First-principles data

1. O vacancy with 2 N in place of 2 O beside it near the interface of orthorhombic Hf0.5Zr0.5O2(100) on amorphous SiO2, 0.3 Å beyond interface 1, inside orthorhombic Hf0.5Zr0.5O2: HISS (remark: one site in one model; a metastable level in HSE06; the defect moves or rebonds away from this site; includes a wider rearrangement of the stack; the same calculation in HSE06 missed its lab check) transition level above valence band of orthorhombic Hf0.5Zr0.5O2 (+2/+1) 2.32 eV, transition level above valence band of orthorhombic Hf0.5Zr0.5O2 (+1/0) 2.36 eV
2. Ti in P63/mmc, free-standing 0.61 nm diameter [2-1-10] nanowire, 5 atoms/cell: PBEsol on rescaled r²SCAN geometries (remark: partly reconstructed from the ideal cut) density of states at the Fermi level 1.30 states/(eV atom)
3. β-Si3N4(0001) with NH2 and NH coverages of 6.0 and 6.0 nm⁻², band of the antisymmetric N-H stretch of NH2 bonded to Hf (3 modes per cell) at the reacting site after the step N-HfCl(NH2)2* + NH3 → N-Hf(NH2)3* + HCl (earlier: HfCl4 binds at N-H and loses Cl as HCl, then NH3 replaces the grafted group's Cl with NH2, releasing HCl (twice)), cell area 1.5 nm²: r²SCAN+rVV10 (remark: such values missed their lab check in r2SCAN+rVV10; the product may have lower forms) harmonic wavenumber (intensity-weighted mean) 3566 cm-1, anharmonic wavenumber (Morse estimate) 3406 cm-1, harmonic wavenumber with D in place of H 2625 cm-1
4. amorphous multicomponent oxide with In, Ga and Zn cations in a mole ratio of 1:1:2, In atom (neighbours O at 2.03, 2.10, 2.11 and 2.17 Å; nearest metal Ga at 2.65 Å; 2.31 Å from the defect) at an O vacancy holding one H (charge 0; as H on metal; the missing O was bonded to 1 In and 2 Zn; nearest metals Zn at 1.7 Å, Zn at 2.0 Å, In at 2.3 Å, Zn at 3.0 Å and Zn at 3.1 Å): r2SCAN (remark: not checked against measurements; a learned potential made the glass; this method's Ga and In couplings were 30 to 70% too small in two measured radicals; the isotropic part lacks core polarization; this form is never the stable one in HSE06) isotropic ¹¹⁵In hyperfine coupling 1551 MHz, principal ¹¹⁵In hyperfine value (smallest in size) 1473 MHz, principal ¹¹⁵In hyperfine value (middle in size) 1481 MHz, principal ¹¹⁵In hyperfine value (largest in size) 1698 MHz
5. tetragonal SrTiO3 in I4/mcm, Os on Ti's site, charge +1, spin 3/2, about C1 symmetry, nucleus: Ti with 6 O at 1.87 to 2.04 Å, 3.93 Å from the atom with the most spin, mean of 3 alike: PBEsol on HSE06 geometries (remark: not checked against measurements; some of the distortion may be the host's own) quadrupole coupling eQVzz/h of ⁴⁷Ti 10.0 MHz
6. antipolar orthorhombic (Pbca) ZrO2 with Ce on 6.25% of the cation sites, clamped to the polar phase's (111) plane at +1% biaxial strain, in its own lowest orientation, one quasi-random Zr30Ce2O64 cell: r²SCAN+rVV10 effective coordination number of Ce 6.8, mean bond length of Ce 2.276 Å, effective coordination number of Zr 6.8, mean bond length of Zr 2.160 Å, effective coordination number of O 3.4, mean bond length of O 2.164 Å
7. reactant complex of the gas-phase protolysis Cu(dmap)2 + H2O2 → Cu(dmap)(OOH) + Hdmap, doublet; Hdmap: 1-dimethylamino-2-propanol, dmap: 1-dimethylamino-2-propoxide: PW6B95-D3(BJ)//ωB97X-D3(BJ) (remark: not checked against measurements) enthalpy at 298 K relative to the separated reactants -59.7 kJ/mol
8. gas-phase dissociative ionization e⁻ + Sn(NMe2) → Sn + NMe2⁺ (rearranged) + 2 e⁻: r²SCAN-D4//ωB97X-D3(BJ) (remark: not checked against measurements; an atom's spin-orbit lowering may be too small) thermochemical threshold energy at 0 K 8.43 eV